Formula; Space group; System; Functional; Result
InGa2N3; Cm; +1% biaxial strain in the (100) plane; DFT (PBE); "longest distance from Ga to its first shell of neighbours 2.054 Å; strain normal to the (100) plane -0.492 %"
In2AlGaN4; Cm; +0.5% biaxial strain in the (100) plane; DFT (PBEsol); "longest distance from Ga to its first shell of neighbours 2.013 Å; strain normal to the (100) plane -0.336 %"
Ga3AlO6; Cm; -1% biaxial strain in the (001) plane; DFT (PBEsol); "longest distance from Ga to its first shell of neighbours 2.052 Å; strain normal to the (001) plane 0.660 %"
In3Ga3PAs5; Pmm2; -0.75% uniaxial strain along [001]; DFT (r2SCAN); "longest distance from Ga to its first shell of neighbours 2.491 Å; mean transverse strain 0.249 %"